Q: What does DFT (PBEsol) give for a neutral Cs vacancy in CsTeSeO6 (space group Imma) (36-atom cell)?
A: The density of states within about 0.4 eV of the Fermi level is 0.112 states/eV per atom.

Task: estimate the DFT-LDA result for the (001) facet of B1 InN (thickness t = 11.6 Å) (remark: doubtful).
Answer: density of states within about 0.2 eV of the Fermi level 0.079 states/eV per atom

Task: estimate the DFT (r2SCAN) result for WCu5 (space group P6322).
Answer: density of states within about 0.4 eV of the Fermi level 0.612 states/eV per atom

Q: What does DFT (PBE) give for the (11-20) facet of AlCu (space group P-6m2) (thickness t = 5.5 Å) (remark: doubtful)?
A: The density of states within about 0.2 eV of the Fermi level is 0.480 states/eV per atom.